DFT-PBE run on Nb3TiO8 [#21] (remark: doubtful: it includes the strain energy of another functional's geometry) finished: formation energy = -2.56 eV atom⁻¹
LAK run on InAl5As2Sb4 [#156] (remark: doubtful: it includes the strain energy of another functional's geometry) finished: formation energy = -0.31 eV atom⁻¹
AM05 run on HfWTi2Si4 [#6] (remark: doubtful: it includes the strain energy of another functional's geometry) finished: formation energy = -0.67 eV atom⁻¹
r²SCAN+rVV10 run on Ga2SeS [P-6m2] (remark: doubtful: it includes the strain energy of another functional's geometry) finished: formation energy = -0.73 eV atom⁻¹
vdW-DF-C09 run on CdZn2O3 [#156] finished: formation energy = -1.43 eV atom⁻¹
MACE-MPA-0 (machine-learned potential) run on La2GeSiO7 [Cm] finished: formation energy = -3.05 eV atom⁻¹
SevenNet-l3i5 (machine-learned potential) run on GeSn2C2 [#44] (remark: doubtful: it includes the strain energy of another functional's geometry) finished: formation energy = 0.86 eV atom⁻¹
DFT-PBE run on ordered Hf0.75Ti0.25S2 [#121] finished: formation energy = -1.32 eV atom⁻¹
AM05 run on Ca3SnS [#221] finished: formation energy = -1.19 eV atom⁻¹
vdW-DF2 run on AgH4SbO4 [#10] (remark: doubtful: it includes the strain energy of another functional's geometry) finished: formation energy = -0.86 eV atom⁻¹
DFT-PBE run on W2CoNi [P4/mmm] (remark: not the ground state) finished: formation energy = 0.23 eV atom⁻¹
AM05 run on ordered Ta0.5Nb0.5W [#10] (remark: doubtful: it includes the strain energy of another functional's geometry) finished: formation energy = -0.06 eV atom⁻¹
DFT-PBEsol run on In3ScO6 [R-3], R-3 order with 12% unlike pairs finished: formation energy = -2.15 eV atom⁻¹
LAK run on Hf2V3N5 [R-3m] (remark: doubtful: it includes the strain energy of another functional's geometry) finished: formation energy = -1.28 eV atom⁻¹
LAK run on ordered Mg0.375Hg0.625S0.875Se0.125 [#156] (remark: doubtful: it includes the strain energy of another functional's geometry) finished: formation energy = -0.64 eV atom⁻¹
PET-OMAD-S (machine-learned potential) run on Zr5HfCN5 [#156] finished: formation energy = -1.83 eV atom⁻¹